{"formula": "amorphous HfO2 with 6.7 OH per nm²", "case": "surface O atom (bonded to 2 Hf, and to Zr of the adsorbate; 1.4 Å below the adsorbate-free surface's top heavy atom) beside the adsorbed product of the step O-H* + Zr(NMe2)4 → O-Zr(NMe2)3* + HNMe2, coverage 0.84 per nm²", "xc": "PBEsol ΔSCF on r2SCAN+rVV10 geometries", "remark": "its lab check passed, but had no case like this; one small patch, and a learned potential made the glass; the product may have lower forms", "core-level O 1s binding energy (from the vacuum level of the adsorbate-free surface, calibrated to one measured line) [eV]": 534.51, "core-level O 1s binding-energy shift (relative to the substrate's own line) [eV]": 0.00}
{"formula": "bare Al(111)", "case": "O atom (in CO; bonded to C) of the adsorbed product of the step Ni(CO)4 → Ni(CO)3* + CO*, coverage 0.91 per nm²", "xc": "r2SCAN ΔSCF on r2SCAN+rVV10 geometries", "remark": "its lab check passed, but had no case like this; the product may have lower forms", "core-level O 1s binding energy (from the Fermi level, calibrated to one measured line) [eV]": 532.54}
{"formula": "SiO₂(0001) (α-quartz, 9.7 geminal silanols/nm²)", "case": "surface O atom (bonded to 2 Si, and to C of the adsorbate; 1.4 Å below the adsorbate-free surface's top heavy atom) beside intact adsorbed CH2, coverage 0.70 per nm²", "xc": "HSE06 ΔSCF on r2SCAN+rVV10 geometries", "remark": "its lab check passed, but had no case like this; at best metastable, as a reacted form is lower", "core-level O 1s binding energy (from the vacuum level of the adsorbate-free surface, calibrated to one measured line) [eV]": 540.13, "core-level O 1s binding-energy shift (relative to the substrate's own line) [eV]": 2.15}
{"formula": "pristine (101) facet of anatase TiO₂", "case": "O atom (bonded to C) of intact adsorbed CO, coverage 0.86 per nm²", "xc": "r2SCAN ΔSCF on r2SCAN+rVV10 geometries", "remark": "less sure, as electrons probably drifted into a level that the hole pulls down", "core-level O 1s binding energy (from the vacuum level of the adsorbate-free surface, calibrated to one measured line) [eV]": 541.24, "core-level O 1s binding-energy shift (relative to the substrate's own line) [eV]": 5.66, "final-state (screening) part of the O 1s shift (relative to the substrate's own line) [eV]": 2.42}
{"formula": "bare β-Ga2O3(010)", "case": "surface O atom (bonded to Ga, and to Cl of the adsorbate; 0.3 Å above the adsorbate-free surface's top heavy atom) beside reacted Cl2 (split into Cl (on O) and Cl (on Ga)), coverage 0.73 per nm²", "xc": "HSE06 ΔSCF on r2SCAN+rVV10 geometries", "remark": "its lab check passed, but had no case like this; the surface is metastable, as it has a lower form; other products may be lower; less sure, as electrons probably drifted into a level that the hole pulls down", "core-level O 1s binding energy (from the vacuum level of the adsorbate-free surface, calibrated to one measured line) [eV]": 538.93, "core-level O 1s binding-energy shift (relative to the substrate's own line) [eV]": 2.64}
{"formula": "fluorinated wurtzite ZnO(10-10), with 11.9 F per nm²", "case": "surface O atom (bonded to Zn, and to Mo of the adsorbate; 0.9 Å above the adsorbate-free surface's top heavy atom) beside intact adsorbed MoF6, coverage 0.75 per nm²", "xc": "PBEsol ΔSCF on r2SCAN+rVV10 geometries", "remark": "its lab check passed, but had no case like this; the surface is metastable, as it has a lower form; partly dissociated, with a bond stretched by over 18%; at best metastable, as a reacted form is lower; a bond of the surface opens; less sure, as electrons probably drifted into a level that the hole pulls down", "core-level O 1s binding energy (from the vacuum level of the adsorbate-free surface, calibrated to one measured line) [eV]": 538.40, "core-level O 1s binding-energy shift (relative to the substrate's own line) [eV]": 1.21}
{"formula": "hydroxyl-covered hexagonal La₂O₃(0001) bearing 10.0 OH groups per square nanometer", "case": "surface O atom (bonded to 2 H and 2 La; donating 2 H bonds to O; 0.3 Å above the adsorbate-free surface's top heavy atom) beside reacted acetic acid (split into C2H3O2 (on La) and H (on O)), coverage 0.83 per nm²", "xc": "r2SCAN ΔSCF on r2SCAN+rVV10 geometries", "remark": "its lab check passed, but had no case like this; one of several forms of this termination; the surface is metastable, as it has a lower form; other products may be lower; a little less sure, as it converged slowly", "core-level O 1s binding energy (from the vacuum level of the adsorbate-free surface, calibrated to one measured line) [eV]": 536.12}
{"formula": "Ge(100)-(2×1), with one OH and one H on each dimer, and every OH on the same side of the row", "case": "surface O atom (bonded to Ge, and to Si of the adsorbate; level with the adsorbate-free surface's top heavy atom) beside the adsorbed product of the step O-H* + Si2Cl6 → O-Si(SiCl3)Cl2* + HCl (SiCl3 = trichlorosilyl), coverage 0.78 per nm²", "xc": "PBEsol ΔSCF on r2SCAN+rVV10 geometries", "remark": "its lab check passed, but had no case like this; the product may have lower forms", "core-level O 1s binding energy (from the vacuum level of the adsorbate-free surface, calibrated to one measured line) [eV]": 536.09}
{"formula": "clean c-TaN(100) with a distorted structure", "case": "O atom (bonded to Ru, and to Ta of the surface; one of 4 alike) of intact adsorbed RuO4, coverage 0.65 per nm²", "xc": "r2SCAN ΔSCF on r2SCAN+rVV10 geometries", "remark": "its lab check passed, but had no case like this; the thin slab distorts; the surface is metastable, as it has a lower form; partly dissociated, with a bond stretched by over 18%; may be in another magnetic state; the slab is probably too thin, so it may be 0.4 eV off; a bond of the surface opens", "core-level O 1s binding energy (from the Fermi level, calibrated to one measured line) [eV]": 530.07}
{"formula": "clean Co(0001) surface", "case": "O atom (bonded to 2 O) of intact adsorbed O3, coverage 1.19 per nm²", "xc": "PBEsol ΔSCF on r2SCAN+rVV10 geometries", "remark": "at best metastable, as a reacted form is lower", "core-level O 1s binding energy (from the Fermi level, calibrated to one measured line) [eV]": 532.80}
{"formula": "hydroxylated m-ZrO₂(001) at a bridging OH coverage of 7.5 nm⁻²", "case": "O atom (in C6H17HfN2O; bonded to H and Hf, and to Zr of the surface) of the adsorbed product of the step O-Hf(NEtMe)3* + H2O → O-Hf(NEtMe)2(OH)* + HNEtMe (earlier: Hf(NEtMe)4 binds at O-H and loses NEtMe as HNEtMe), coverage 0.93 per nm²", "xc": "PBEsol ΔSCF on r2SCAN+rVV10 geometries", "remark": "its lab check passed, but had no case like this; the product may have lower forms", "core-level O 1s binding energy (from the vacuum level of the adsorbate-free surface, calibrated to one measured line) [eV]": 536.69, "core-level O 1s binding-energy shift (relative to the substrate's own line) [eV]": 1.56}
{"formula": "Ir(111) with one fcc-bound O atom per four top-layer Ir atoms (2×2 periodicity)", "case": "O atom (in C3CoNO4; bonded to C and Co) of reacted Co(CO)3(NO) (split into C2CoNO3 (on Ir) and CO (on Ir and O)), coverage 0.98 per nm²", "xc": "r2SCAN ΔSCF on r2SCAN+rVV10 geometries", "remark": "its lab check passed, but had no case like this; other products may be lower", "core-level O 1s binding energy (from the Fermi level, calibrated to one measured line) [eV]": 530.74}
{"formula": "bixbyite-phase In₂O₃(111) after hydroxylation, with 3.4 OH/nm² in bridging positions", "case": "O atom (in C2H6InO3; bonded to 2 O) of the adsorbed product of the step O-InMe2* + O3 → O-InMe(CH2-OOOH)* (earlier: InMe3 binds at O-H and loses Me as CH4), coverage 0.56 per nm²", "xc": "HSE06 ΔSCF on r2SCAN+rVV10 geometries", "remark": "its lab check passed, but had no case like this; the product may have lower forms; less sure, as electrons probably drifted into a level that the hole pulls down", "core-level O 1s binding energy (from the vacuum level of the adsorbate-free surface, calibrated to one measured line) [eV]": 539.37, "core-level O 1s binding-energy shift (relative to the substrate's own line) [eV]": 5.54}
{"formula": "bare β-Si3N4(0001)", "case": "O atom (bonded to H and C; donating an H bond to N) of intact adsorbed HCOOH, coverage 0.67 per nm²", "xc": "HSE06 ΔSCF on r2SCAN+rVV10 geometries", "remark": "its lab check passed, but had no case like this; the surface is metastable, as it has a lower form; at best metastable, as a reacted form is lower", "core-level O 1s binding energy (from the vacuum level of the adsorbate-free surface, calibrated to one measured line) [eV]": 537.96}
{"formula": "clean rutile SnO₂(110) surface", "case": "surface O atom (bonded to H and 2 Sn; level with the adsorbate-free surface's top heavy atom) beside reacted HCOOH (split into CHO2 (on Sn) and H (on O)), coverage 0.78 per nm²", "xc": "r2SCAN ΔSCF on r2SCAN+rVV10 geometries", "remark": "its lab check passed, but had no case like this; other products may be lower", "core-level O 1s binding energy (from the vacuum level of the adsorbate-free surface, calibrated to one measured line) [eV]": 538.74, "core-level O 1s binding-energy shift (relative to the substrate's own line) [eV]": 1.80, "initial-state part of the O 1s shift (relative to the substrate's own line) [eV]": 0.72, "final-state (screening) part of the O 1s shift (relative to the substrate's own line) [eV]": 1.08}
{"formula": "orthorhombic Hf₀.₅Zr₀.₅O₂ slab between the (111) surfaces of two TiN electrodes, with a further 5.6 O atoms per square nanometre", "case": "O atom (bonded to 2 Zr at 2.14 to 2.18 Å and 2 Hf at 2.18 to 2.19 Å; 2.8 Å from the defect's centre; 4.3 Å into the orthorhombic Hf0.5Zr0.5O2 from the electrode's outer plane that the polarization points towards) at an O vacancy (1.5 Å outside the electrode's outer plane that the polarization points towards) in a stack", "xc": "LAK ΔSCF on r2SCAN geometries", "remark": "atoms' shifts narrowly missed their lab check; one small model of the interface; the oxide has a head-to-head domain wall; includes a wider rearrangement of the stack; atoms move off their sites; the oxide's binding energies are probably too high", "core-level O 1s binding energy (from the Fermi level, calibrated to one measured line) [eV]": 531.67}
{"formula": "amorphous Al₂O₃ surface with OH at an areal density of 7.2 nm⁻²", "case": "surface O atom (bonded to H and Al, and to Hf of the adsorbate; level with the adsorbate-free surface's top heavy atom) beside intact adsorbed Hf(OiPr)4, coverage 0.45 per nm²", "xc": "r2SCAN ΔSCF on r2SCAN+rVV10 geometries", "remark": "its lab check passed, but had no case like this; one small patch, and a learned potential made the glass; the surface is metastable, as it has a lower form", "core-level O 1s binding energy (from the vacuum level of the adsorbate-free surface, calibrated to one measured line) [eV]": 537.09, "core-level O 1s binding-energy shift (relative to the substrate's own line) [eV]": 1.06, "initial-state part of the O 1s shift (relative to the substrate's own line) [eV]": 0.43, "final-state (screening) part of the O 1s shift (relative to the substrate's own line) [eV]": 0.63}
{"formula": "TaN(001)/a-HfO₂/TaN(001) (+4.8 O/nm²)", "case": "added O atom (bonded to 4 Ta at 1.99 to 2.07 Å; 3.2 Å into the electrode from the electrode's outer plane) at interstitial O (3.2 Å into the electrode from the electrode's outer plane) in a stack", "xc": "LAK ΔSCF on r2SCAN geometries", "remark": "atoms' shifts narrowly missed their lab check; one small model of the interface; the stack has a lower, rebuilt form; includes a wider rearrangement of the stack", "core-level O 1s binding energy (from the Fermi level, calibrated to one measured line) [eV]": 531.34}
{"formula": "clean Pd(111) surface", "case": "O atom (bonded to H and C; donating an H bond to O) of intact adsorbed acetylacetone (enol), coverage 0.95 per nm²", "xc": "RPBE ΔSCF on r2SCAN+rVV10 geometries", "remark": "its lab check passed, but had no case like this", "core-level O 1s binding energy (from the Fermi level, calibrated to one measured line) [eV]": 532.12}
{"formula": "F-covered Si(100)-p(2×1) with all dimers doubly occupied (one F per dimer Si)", "case": "O atom (in CH2O2; bonded to C, and to Si of the surface) of reacted HCOOH (inserted into a surface Si-Si bond), coverage 0.85 per nm²", "xc": "PBEsol ΔSCF on r2SCAN+rVV10 geometries", "remark": "other products may be lower", "core-level O 1s binding energy (from the vacuum level of the adsorbate-free surface, calibrated to one measured line) [eV]": 538.21}
{"formula": "bare (101̄0) face of AlN", "case": "O atom (bonded to C, and to Al of the surface; O-C 1.21 Å, O-surface Al 1.87 Å; one of 2 alike) of intact adsorbed Mo(CO)6, coverage 1.08 per nm²", "xc": "r2SCAN ΔSCF on r2SCAN+rVV10 geometries", "remark": "its lab check passed, but had no case like this; a bond of the surface opens", "core-level O 1s binding energy (from the vacuum level of the adsorbate-free surface, calibrated to one measured line) [eV]": 538.05}
{"formula": "clean Cu(111) surface", "case": "O atom (in C11H10Co2O5; bonded to C; O-C 1.16 Å; one of 4 alike) of the adsorbed product of the step CCTBA → CO* + C11H10Co2O5* (CCTBA dissociates at its Co-C bond), coverage 1.14 per nm²", "xc": "RPBE ΔSCF on r2SCAN+rVV10 geometries", "remark": "its lab check passed, but had no case like this; the product may have lower forms", "core-level O 1s binding energy (from the Fermi level, calibrated to one measured line) [eV]": 531.83}
{"formula": "amorphous InGaZnO₄ surface with OH at an areal density of 6.9 nm⁻²", "case": "surface O atom (bonded to H and Ga, and to Zn of the adsorbate; donating an H bond to O; level with the adsorbate-free surface's top heavy atom) beside intact adsorbed ZnEt2, coverage 0.43 per nm²", "xc": "PBEsol ΔSCF on r2SCAN+rVV10 geometries", "remark": "its lab check passed, but had no case like this; one small patch, and a learned potential made the glass; the surface is metastable, as it has a lower form", "core-level O 1s binding energy (from the vacuum level of the adsorbate-free surface, calibrated to one measured line) [eV]": 536.67, "core-level O 1s binding-energy shift (relative to the substrate's own line) [eV]": 2.03}
{"formula": "Ru(0001), with a quarter layer of O in hcp hollows (2×2)", "case": "O atom (bonded to H and Si, and to Ru of the surface; donating an H bond to O) of intact adsorbed SiMe3(OH), coverage 0.99 per nm²", "xc": "RPBE ΔSCF on r2SCAN+rVV10 geometries", "remark": "its lab check passed, but had no case like this", "core-level O 1s binding energy (from the Fermi level, calibrated to one measured line) [eV]": 532.31}
{"formula": "clean p(2×2)-reconstructed Si₀.₅Ge₀.₅(100) surface with asymmetric dimers", "case": "O atom (bonded to C, and to Si of the surface) of intact adsorbed HCOOH, coverage 0.82 per nm²", "xc": "PBEsol ΔSCF on r2SCAN+rVV10 geometries", "remark": "one random arrangement of the alloy; less sure, as electrons probably drifted into a level that the hole pulls down", "core-level O 1s binding energy (from the vacuum level of the adsorbate-free surface, calibrated to one measured line) [eV]": 538.63}